Computed values

Formula; System; Method; Remark; Result
a-In–Ga–Zn–O with cation ratio In:Ga:Zn = 1:4:1; Zn atom (bonded to 4 O at 1.92 to 2.00 Å), quenched structure 5, no defects; DFT (r2SCAN); "such values missed their lab check; a learned potential made the glass"; "QCC C_Q for Zn-67 12.6 MHz; electric-field-gradient (EFG) asymmetry η 0.70"
indium zinc oxide (amorphous, 1 In per 5 Zn); Zn atom (bonded to 4 O at 1.93 to 2.02 Å), quenched structure 3, no defects; DFT (r2SCAN); "such values missed their lab check; a learned potential made the glass"; "QCC C_Q for Zn-67 -15.1 MHz; electric-field-gradient (EFG) asymmetry η 0.67"
a-In–Ga–Zn–O with cation ratio In:Ga:Zn = 1:3:2; "Zn atom (bonded to 4 O; 2.62 Å from the defect) at interstitial H (charge +1; as a hydroxyl; nearest metals Ga at 2.4 Å, Ga at 2.5 Å, Ga at 2.5 Å, Zn at 2.6 Å and In at 3.1 Å)"; DFT (r2SCAN); "such values missed their lab check; a learned potential made the glass; the sign means little, as η is near 1"; "QCC C_Q for Zn-67 -14.4 MHz; electric-field-gradient (EFG) asymmetry η 0.92"
amorphous Ga-Zn oxide (Ga:Zn = 1:2); "Zn atom (bonded to 4 O; 3.65 Å from the defect) at interstitial H (charge -1; as a hydroxyl; nearest metals Zn at 2.4 Å, Zn at 2.4 Å, Zn at 2.4 Å, Zn at 2.7 Å and Ga at 2.9 Å)"; LAK on r2SCAN geometries; "such values missed their lab check; a learned potential made the glass; it may ionize in a larger cell; metals trap two of the electrons, and in HSE06 such forms are almost never as stable as charge +1; includes a lasting rearrangement of the glass"; QCC C_Q for Zn-67 30.4 MHz
gallium zinc oxide (amorphous, 1 Ga per 1 Zn); "Zn atom (bonded to 5 O; to 4 O without the defect; 2.74 Å from the defect) at an O vacancy (charge +2; the missing O was bonded to 4 Zn; nearest metals Zn at 2.3 Å, Zn at 2.5 Å, Zn at 2.7 Å, Zn at 2.7 Å and Ga at 3.3 Å)"; DFT (r2SCAN); "such values missed their lab check; a learned potential made the glass"; "QCC C_Q for Zn-67 -29.4 MHz; electric-field-gradient (EFG) asymmetry η 0.46"
amorphous In-Zn oxide (In:Zn = 1:3); Zn atom (bonded to 4 O at 1.93 to 2.07 Å), defect-free, quenched sample 5; DFT (r2SCAN); "such values missed their lab check; a learned potential made the glass"; "QCC C_Q for Zn-67 21.0 MHz; electric-field-gradient (EFG) asymmetry η 0.80"
a-In–Ga–Zn–O with cation ratio In:Ga:Zn = 2:1:2; "Zn atom (bonded to 4 O; 2.72 Å from the defect) at an O vacancy holding two H (charge +2; as one H on metal and a hydroxyl; the missing O was bonded to 1 In, 1 Ga and 1 Zn; nearest metals Ga at 1.7 Å, In at 2.3 Å, Zn at 2.4 Å, In at 3.3 Å and Zn at 3.4 Å)"; LAK on r2SCAN geometries; "such values missed their lab check; a learned potential made the glass"; QCC C_Q for Zn-67 10.5 MHz
amorphous Ga-Zn oxide (Ga:Zn = 2:1); "Zn atom (bonded to 4 O; 3.40 Å from the defect) at an O vacancy holding two H (charge +2; as one H on metal and a hydroxyl; the missing O was bonded to 2 Ga and 1 Zn; nearest metals Ga at 1.7 Å, Zn at 2.0 Å, Ga at 2.5 Å, Zn at 2.9 Å and Ga at 3.1 Å)"; HSE06 on r2SCAN geometries; "such values missed their lab check; a learned potential made the glass; includes a lasting rearrangement of the glass"; QCC C_Q for Zn-67 -22.2 MHz
a-In–Ga–Zn–O with cation ratio In:Ga:Zn = 5:1:6; "Zn atom (bonded to 4 O; 2.75 Å from the defect) at interstitial H (charge +1; as a hydroxyl; nearest metals Zn at 2.4 Å, Ga at 2.6 Å, Zn at 2.6 Å, Zn at 2.7 Å and In at 2.8 Å)"; HSE06 on r2SCAN geometries; "such values missed their lab check; a learned potential made the glass"; QCC C_Q for Zn-67 21.4 MHz
amorphous InGaZnO4; "Zn atom (bonded to 4 O; 3.33 Å from the defect) at an O vacancy with one H 4.2 Å away (charge -1; as H on metal; the missing O was bonded to 2 In, 1 Ga and 1 Zn; the metals nearest to the vacant site are In at 1.6 Å, In at 2.0 Å, Zn at 2.2 Å, Ga at 3.3 Å and Ga at 3.4 Å)"; LAK on r2SCAN geometries; "such values missed their lab check; a learned potential made the glass; metals trap two of the electrons, and in HSE06 such forms are almost never as stable as charge +1"; QCC C_Q for Zn-67 19.1 MHz
indium zinc oxide (amorphous, 1 In per 2 Zn); Zn atom (bonded to 5 O at 1.96 to 2.35 Å), quenched structure 4, no defects; DFT (r2SCAN); "such values missed their lab check; a learned potential made the glass; the sign means little, as η is near 1"; "QCC C_Q for Zn-67 15.7 MHz; electric-field-gradient (EFG) asymmetry η 0.99"
amorphous In-Ga-Zn oxide (In:Ga:Zn = 1:3:6); "Zn atom (bonded to 4 O; to 5 O without the defect; 2.22 Å from the defect) at interstitial H (charge +1; as a hydroxyl; nearest metals Zn at 2.2 Å, Zn at 2.4 Å, Ga at 2.4 Å, In at 2.7 Å and Zn at 2.8 Å)"; HSE06 on r2SCAN geometries; "such values missed their lab check; a learned potential made the glass"; QCC C_Q for Zn-67 18.0 MHz
indium zinc oxide (amorphous, 2 In per 1 Zn); "Zn atom (bonded to 4 O; 3.20 Å from the defect) at interstitial H (charge -1; as a hydroxyl; nearest metals In at 2.6 Å, In at 2.8 Å, In at 2.8 Å, In at 2.8 Å and In at 3.2 Å)"; HSE06 on r2SCAN geometries; "such values missed their lab check; a learned potential made the glass; it may ionize in a larger cell; metals trap two of the electrons, and in HSE06 such forms are almost never as stable as charge +1; includes a lasting rearrangement of the glass"; QCC C_Q for Zn-67 -15.8 MHz
amorphous Ga-Zn oxide (Ga:Zn = 1:5); "Zn atom (bonded to 3 O and 1 H; to 4 O without the defect; 1.71 Å from the defect) at interstitial H (charge -1; as H on metal; nearest metals Zn at 1.6 Å, Zn at 1.7 Å, Zn at 2.5 Å, Zn at 3.0 Å and Ga at 3.0 Å)"; HSE06 on r2SCAN geometries; "such values missed their lab check; a learned potential made the glass; usually not the lowest form at this charge; includes a lasting rearrangement of the glass"; QCC C_Q for Zn-67 -15.8 MHz
a-In–Ga–Zn–O with cation ratio In:Ga:Zn = 2:1:3; Zn atom (bonded to 4 O at 1.91 to 2.24 Å), quenched structure 7, no defects; HSE06 on r2SCAN geometries; "such values missed their lab check; a learned potential made the glass"; QCC C_Q for Zn-67 33.6 MHz
gallium zinc oxide (amorphous, 5 Ga per 1 Zn); "Zn atom (bonded to 5 O; to 6 O without the defect; 3.14 Å from the defect) at interstitial H (charge -1; as a hydroxyl; nearest metals Ga at 2.3 Å, Ga at 2.4 Å, Ga at 2.6 Å, Ga at 2.7 Å and Zn at 3.1 Å)"; DFT (r2SCAN); "such values missed their lab check; a learned potential made the glass; metals trap two of the electrons"; "QCC C_Q for Zn-67 -13.1 MHz; electric-field-gradient (EFG) asymmetry η 0.79"
a-In–Ga–Zn–O with cation ratio In:Ga:Zn = 1:2:1; "Zn atom (bonded to 5 O; 3.99 Å from the defect) at interstitial H (charge +1; as a hydroxyl; nearest metals Ga at 2.5 Å, Ga at 2.5 Å, Zn at 2.9 Å, In at 3.0 Å and In at 4.0 Å)"; DFT (r2SCAN); "such values missed their lab check; a learned potential made the glass; includes a lasting rearrangement of the glass"; "QCC C_Q for Zn-67 15.0 MHz; electric-field-gradient (EFG) asymmetry η 0.56"
a-In–Ga–Zn–O with cation ratio In:Ga:Zn = 5:1:3; "Zn atom (bonded to 4 O; 2.59 Å from the defect) at interstitial H (charge +1; as a hydroxyl; nearest metals Zn at 2.4 Å, Ga at 2.4 Å, In at 2.4 Å, In at 2.5 Å and Zn at 2.6 Å)"; HSE06 on r2SCAN geometries; "such values missed their lab check; a learned potential made the glass"; QCC C_Q for Zn-67 -19.4 MHz